First-principles data

- TiTaCu (P4/nmm), (100) surface, 6.4 Å film: GGA-PBEsol electron work function 3.71 eV
- TiTaCo$_{2}$ (P4/mmm), (110) facet, film 8.0 angstroms in thickness: GGA-PBEsol electron work function 4.38 eV
- ZrTiNbN$_{3}$ (C2/c), (010) facet, film 14.0 angstroms in thickness: r²SCAN+D3(BJ)+SOC electron work function 2.85 eV
- PdNi$_{2}$Sn$_{4}$ (R$\bar{3}$m), (10$\bar{1}$1) facet, film 10.6 angstroms in thickness: GAM electron work function 4.24 eV